HISS predicts that C4H4N8O2 in No. 14 has an average electron effective mass of 4.83 m_e. HSE06 gives F5FrKMn in No. 47 ([001]–[100] shear strain: +5.4%) (remark: doubtful) an average electron effective mass of 8.35 m_e. r2SCAN predicts that MgBeSi2As4 in I-4 (-2% biaxial strain in the (001) plane) has an average electron effective mass of 0.33 m_e. SCAN+rVV10 gives B6As5Sb in Cm (-1% biaxial strain in the (001) plane) an average electron effective mass of 0.29 m_e.